Calculated properties

| Crystal | Case | Method | Surface energy per unit area [J/m^2] |
|---|---|---|---|
| pyrochlore yttrium zirconate | (110) facet | PBEsol | 1.2 |